DFT results

Task: estimate the MACE-MPA-0 (machine-learned potential) result for Ca1 O6 Sr1 Ti2 (space group #123).
Answer: formation energy from the elements -3.3 eV/atom

Q: What does r2SCAN give for FeRhPt (space group P4/nmm) (remark: doubtful: it includes the strain energy of another functional's geometry)?
A: The formation energy from the elements is -0.1 eV/atom.

Task: estimate the PET-MAD-S 1.6 (machine-learned potential) result for Al1 Hf1 Pd6 (space group #65) (P4/mmm configuration).
Answer: cell volume per atom 15 Å³ per atom

Task: estimate the HSE06 result for cadmium zirconate (space group #62) (at 20 gigapascals).
Answer: cell volume per atom 12 Å³ per atom

Q: What does HSE06 give for Al2 Te5 (space group #36) (with the lattice vectors of In2Te5)?
A: The calculated E_g is 1.5 eV.

Task: estimate the WC result for Ge1 Ni6 Sc4 Si1 (space group #164).
Answer: average DOS within approximately ±0.4 eV of the Fermi level 0.627 states/eV per atom

Task: estimate the PET-OMat-S+D3(BJ) (machine-learned potential) result for Cd1 Cs1 F5 Rb2 (space group #71) (-0.75% (100) biaxial strain).
Answer: cell volume per atom 21 Å³ per atom

Q: What does PBEsol give for tungsten dioxide (space group #141)?
A: The formation energy from the elements is -1.9 eV/atom.
When WO2 (P21/c) is measured, the formation enthalpy is -562.8 kJ/mol, or -1.944 eV/atom.

Task: estimate the HSE06 result for In3 La2 S6 Y1 (space group #12) (+2.25% (010) biaxial strain).
Answer: cell volume per atom 29 Å³ per atom

Task: estimate the PBEsol result for Ge3 Se5 Sn2 (space group #71).
Answer: cell volume per atom 23 Å³ per atom

Q: What does r2SCAN give for Al1 In4 P4 Sb1 (space group #160) (under uniaxial strain of -0.5% in the [0001] direction)?
A: The cell parameter a is 4.202 Å, the lattice parameter c is 51.50 Å, the volumetric mass density is 4.630 g/cc, the average distance from each atom to its closest neighbor is 2.525 Å, the minimum first-shell distance around P is 2.353 Å and the distance from P to its farthest first-shell neighbor is 2.565 Å.

Q: What does PBEsol give for Cd8 Ga1 Si1 (space group #1) (with the lattice vectors of In8GaSi)?
A: The average distance from each atom to its closest neighbor is 2.869 Å and the mean first-shell distance ⟨R⟩ for the Cd site is 3.249 Å.